{"compound": "the reactant complex of the gas-phase ligand exchange Ru(Me-amd)2(CO)2 + SiH2I2 → Ru(Me-amd)I(CO)2 + SiH2IN(C(CH3)(NCH3))(CH3)", "system": "singlet; Me-amd: N,N'-dimethylacetamidinate", "method": "ωB97X-D3(BJ)", "Ru–N distance (bond broken in the reaction) [Å]": 2.15, "MBO of the Ru–N bond that breaks in the reaction": 0.35, "Si–I distance (bond broken in the reaction) [Å]": 2.66, "MBO of the Si–I bond that breaks in the reaction": 0.88, "d(Ru–I) for the bond formed by the reaction [Å]": 3.83, "Ru-I Mayer bond order (bond formed by the reaction)": 0.07}